Computed values

GeIrS [P21/c, No. 14] | r²SCAN | net magnetic moment μ 0.00 μ_B/atom
RuZn6 [Pm-3] | r²SCAN | maximum magnetic moment on an individual atom 0.57 μ_B | saturation magnetic polarisation Js 0.07 T | absolute DOS spin polarization at EF 17 % | E(lowest non-FM order) − E(FM) 12 meV per magnetic atom